DFT results

Formula & Case & Method & Remark & Result \\
\hline
amorphous Si$_{3}$N$_{4}$, surface groups: 4.3 NH$_{2}$/nm² + 4.3 NH/nm² & reaction [C2H2N3]* + Mo(CO)6 → [C2H2N3]Mo(CO)5* + CO at a full inhibitor layer of 1,2,4-triazole (bound by triazole + NH2* → C2H2N3* + NH3; 3.4 per nm²), 1.16 nm² supercell, gas pressure 10 Pa & transition-state theory on rev-vdW-DF2//r2SCAN+rVV10 & not checked against measurements; its edge-sharing tetrahedra may be unusually reactive; one patch of a glass that a learned potential made; the slab has a lower form; with estimated vibrations & log10 of the net rate per site in s⁻¹, ignoring competing reactions (150 °C) -9.4; log10 of the net rate per site in s⁻¹, ignoring competing reactions (250 °C) -7.6; log10 of the net rate per site in s⁻¹, ignoring competing reactions (350 °C) -6.2 \\
bare W(110) & reaction Hf(NEtMe)4 → Hf(NEtMe)3* + NEtMe* (Hf(NEtMe)4 = tetrakis(ethylmethylamido)hafnium) at a full inhibitor layer of ethanol (bound by EtOH → C2H5O* + ½ H2; 6.7 per nm²), less one molecule per cell,, 1.48 nm² cell, gas at 10 Pa & transition-state theory on rev-vdW-DF2//r2SCAN+rVV10 & not checked against measurements; a higher saddle may lie on the way; a product has no bond to the surface, and might desorb; from a constrained structure, not a true saddle; the product can fall back, so it assumes a further step that takes 1 s; the reference layer relaxed to a lower form; with estimated vibrations & log10 of the net rate per site in s⁻¹, ignoring competing reactions (150 °C) -43.4; log10 of the net rate per site in s⁻¹, ignoring competing reactions (250 °C) -36.5; log10 of the net rate per site in s⁻¹, ignoring competing reactions (350 °C) -33.3 \\
non-crystalline HfO$_{2}$ with 6.7 surface OH groups per square nanometer & reaction O-H* + Hf(MeCp)2Me(OMe) → O-Hf(MeCp)2(OMe)* + CH4 (Hf(MeCp)2Me(OMe) = methoxo(methyl)bis(methylcyclopentadienyl)hafnium) at a full inhibitor layer of aniline (bound by aniline + OH* → C6H6N* + H2O; 4.2 per nm²), less one molecule per cell,, 1.19 nm² supercell, gas pressure 10 Pa & transition-state theory on optB88-vdW//r2SCAN+rVV10 & not checked against measurements; a surface atom is drawn up, over an unknown barrier; an unconfirmed saddle; one patch of a glass that a learned potential made; with estimated vibrations & log10 of the net rate per site in s⁻¹, ignoring competing reactions (150 °C) -18.8; log10 of the net rate per site in s⁻¹, ignoring competing reactions (250 °C) -16.1; log10 of the net rate per site in s⁻¹, ignoring competing reactions (350 °C) -14.3 \\
non-crystalline SiO$_{2}$ with 4.1 surface OH groups per square nanometer & reaction O-[C3H9Si]* + CoCp2 → O-Co(C5H5)* + [C3H9Si]C5H5 (CoCp2 = bis(cyclopentadienyl)cobalt) at a full inhibitor layer of (dimethylamino)trimethylsilane (bound by SiMe3(NMe2) + H* → SiC3H9* + C2H7N; 2.8 per nm²), less one molecule per cell,, 1.45 nm² supercell, gas pressure 10 Pa & transition-state theory on r2SCAN+rVV10 & not checked against measurements; a structure isn't fully relaxed; from a constrained structure, not a true saddle; one patch of a glass that a learned potential made; the final products' energy is unknown; the slab has a lower form; with estimated vibrations & log10 of the net rate per site in s⁻¹, ignoring competing reactions (150 °C) -31.8; log10 of the net rate per site in s⁻¹, ignoring competing reactions (250 °C) -26.0; log10 of the net rate per site in s⁻¹, ignoring competing reactions (350 °C) -22.0 \\
non-crystalline Ta$_{2}$O$_{5}$ with 4.7 surface OH groups per square nanometer & reaction O-H* + MoO2Cl2 → O-MoOCl2(OH)*, 1.27 nm² supercell, gas pressure 10 Pa & transition-state theory on r2SCAN+rVV10 & this method missed its lab check on sticking probabilities; a lower path may exist; a proton moves first, over the path's highest saddle; includes a surface proton's move; one patch of a glass that a learned potential made; other bonds change too; the product can fall back, so it assumes a further step that takes 1 s; the slab has a lower form & log10 of the net rate per site in s⁻¹, ignoring competing reactions (150 °C) 1.2; log10 of the net rate per site in s⁻¹, ignoring competing reactions (250 °C) 1.1; log10 of the net rate per site in s⁻¹, ignoring competing reactions (350 °C) 0.2; log10 of the net rate per site in s⁻¹, ignoring competing reactions (450 °C) -1.7 \\
bare Ru(0001) & reaction BuCN → C5H8N* + H* (by C-H scission; BuCN = pentanenitrile), 1.01 nm² cell, gas at 10 Pa & transition-state theory on r2SCAN+rVV10 & this method missed its lab check on sticking probabilities; assumes that the H is carried off & log10 of the net rate per site in s⁻¹, ignoring competing reactions (150 °C) 4.4; log10 of the net rate per site in s⁻¹, ignoring competing reactions (250 °C) 4.4; log10 of the net rate per site in s⁻¹, ignoring competing reactions (350 °C) 4.4; log10 of the net rate per site in s⁻¹, ignoring competing reactions (450 °C) 4.3 \\
TiN(100) (clean surface) & reaction [C5H4N]* + RuCp2 → C5H5* + [C5H4N]Ru(C5H5)* (RuCp2 = bis(cyclopentadienyl)ruthenium) at a full inhibitor layer of pyridine (bound by pyridine → C5H4N* + ½ H2; 4.5 per nm²), 1.78 nm² supercell, gas pressure 10 Pa & transition-state theory on optB88-vdW//r2SCAN+rVV10 & not checked against measurements; from a constrained structure, not a true saddle; the final products' energy is unknown; with estimated vibrations & log10 of the net rate per site in s⁻¹, ignoring competing reactions (150 °C) -64.1; log10 of the net rate per site in s⁻¹, ignoring competing reactions (250 °C) -51.8; log10 of the net rate per site in s⁻¹, ignoring competing reactions (350 °C) -43.4 \\
bare molybdenum(110) & reaction benzotriazole → C6H5N3* (with its ring open), 1.12 nm² supercell, gas pressure 10 Pa & transition-state theory on rev-vdW-DF2//r2SCAN+rVV10 & this method missed its lab check on sticking probabilities & log10 of the net rate per site in s⁻¹, ignoring competing reactions (150 °C) 4.4; log10 of the net rate per site in s⁻¹, ignoring competing reactions (250 °C) 4.3; log10 of the net rate per site in s⁻¹, ignoring competing reactions (350 °C) 4.3; log10 of the net rate per site in s⁻¹, ignoring competing reactions (450 °C) 4.3 \\
non-crystalline Al$_{2}$O$_{3}$ with 7.2 surface OH groups per square nanometer & reaction O-H* + Ru(tmm)(CO)3 → O-Ru(CO)3(tmm·H)* (Ru(tmm)(CO)3 = tricarbonyl(trimethylenemethane)ruthenium) at a full inhibitor layer of aniline (bound by aniline + OH* → C6H6N* + H2O; 4.5 per nm²), less one molecule per cell,, 1.11 nm² supercell, gas pressure 10 Pa & transition-state theory on ωB97M-V//r2SCAN+rVV10 & not checked against measurements; a surface atom is drawn up, over an unknown barrier; from a constrained structure, not a true saddle; one patch of a glass that a learned potential made; the final products' energy is unknown; the slab has a lower form; with estimated vibrations & log10 of the net rate per site in s⁻¹, ignoring competing reactions (150 °C) -39.9; log10 of the net rate per site in s⁻¹, ignoring competing reactions (250 °C) -32.6; log10 of the net rate per site in s⁻¹, ignoring competing reactions (350 °C) -27.6 \\
non-crystalline TiO$_{2}$ with 4.1 surface OH groups per square nanometer & reaction O-H* + HfCpCl3 → O-Hf(C5H5)Cl2* + HCl (HfCpCl3 = trichloro(cyclopentadienyl)hafnium), 1.46 nm² supercell, gas pressure 10 Pa & transition-state theory on ωB97M-V//r2SCAN+rVV10 & r2SCAN+rVV10 missed its lab check on sticking probabilities; one patch of a glass that a learned potential made; with estimated vibrations & log10 of the net rate per site in s⁻¹, ignoring competing reactions (150 °C) 4.1; log10 of the net rate per site in s⁻¹, ignoring competing reactions (250 °C) 4.1; log10 of the net rate per site in s⁻¹, ignoring competing reactions (350 °C) 4.1; log10 of the net rate per site in s⁻¹, ignoring competing reactions (450 °C) 4.0 \\